First-principles data

1. W2GaC (R3m, no. 160), on the lattice of Nb2GaC: hybrid DFT (HSE06) calculated band gap 0.0 eV
2. Mn3Se4 (Fd-3m): hybrid DFT (HSE06) (remark: not the ground state) calculated band gap 0.0 eV